DFT results

Crystal & Symmetry & Functional & Real part of the dielectric function at 633 nm & Imaginary part of the relative permittivity at 633 nm \\
\hline
CaZrBi & P4/nmm & r2SCAN+rVV10 & 2.4 & 9.9 \\
hexagonal Y6WTe2 & P-62m & r2SCAN+rVV10 & -4.9 & 20 \\
tetragonal SrLaZn2 & P4/mmm & DFT-r2SCAN & -6.9 & 16 \\
tetragonal BaLa5 & P4/mmm & DFT-r2SCAN & -11 & 18 \\
Fe2CuAl & F-43m & DFT-r2SCAN & 1.3 & 15 \\
SrAg3Al2 & Cmcm & DFT-r2SCAN & -6.9 & 19 \\
orthorhombic SrLaAu & Cmcm & DFT-r2SCAN & -9.5 & 14 \\
MgNiRuGe & F-43m & DFT-r2SCAN & 0.16 & 19 \\
orthorhombic Ba6Au5Bi & Immm & DFT-r2SCAN & -1.7 & 11 \\
orthorhombic CeIr2B2 & Fddd & DFT-r2SCAN & 7.0 & 11 \\
Hf5ZrC4 & C2/m & DFT-r2SCAN & 1.4 & 15 \\
orthorhombic U & Cmcm & DFT-r2SCAN & -6.9 & 45 \\
BaMg5 & F-43m & DFT-r2SCAN & -21 & 14 \\
tetragonal TiTaVRh & P4mm & DFT-r2SCAN & -0.66 & 24 \\
tetragonal Ag2AuGa & P4/mmm & DFT-r2SCAN & -19 & 10 \\
rhombohedral BaMg2Zn2Sn2 & R-3m & DFT-r2SCAN & 9.1 & 27 \\
La2Pt3Al4Ge & P-4m2 & DFT-r2SCAN & -2.9 & 17 \\
cubic Sc2FeCu & Fm-3m & DFT-r2SCAN & -9.8 & 17 \\
rock salt YS & - & DFT-r2SCAN & -7.7 & 1.6 \\
monoclinic YAu8In2 & C2/m & DFT-r2SCAN & -19 & 18 \\
Sb3O2S3 & I4/mmm & r2SCAN+rVV10 & 2.5 & 13 \\
monoclinic Ag4Al5 & Cm & DFT-r2SCAN & -23 & 28 \\
Sc2PtCu & Fm-3m & DFT-r2SCAN & -3.1 & 5.6 \\
CaNiPdAs2 & I-4m2 & DFT-r2SCAN & 1.7 & 10 \\
tetragonal YCu2GaGe & P4/nmm & DFT-r2SCAN & 0.98 & 13 \\
orthorhombic Ti2Ir & Cmcm & DFT-r2SCAN & 0.67 & 32 \\
tetragonal FePd6Ag & P4/mmm & DFT-r2SCAN & -13 & 24 \\
tetragonal Gd2RuOsP2O2 & P-4m2 & DFT-r2SCAN & 15 & 14 \\
ZrPdAl5 & P4/mmm & DFT-r2SCAN & 2.7 & 20 \\
orthorhombic BaMg5Si3 & Cmcm & DFT-r2SCAN & 23 & 21 \\
tetragonal TaRuPt2 & P4/mmm & DFT-r2SCAN & 18 & 44 \\
orthorhombic Lu7Pd2Te2 & Imm2 & DFT-r2SCAN & -1.0 & 14 \\